{"compound": "SbGa₃N₃As", "space_group": "P3m1", "method": "PBEsol", "N(E) within ~0.2 eV of EF [states/eV per atom]": 0.234, "elastic stiffness c11 [GPa]": 137.7, "elastic stiffness c12 [GPa]": 86.22, "elastic stiffness c13 [GPa]": 24.23, "elastic stiffness c33 [GPa]": 45.35, "elastic stiffness c44 [GPa]": -3.15}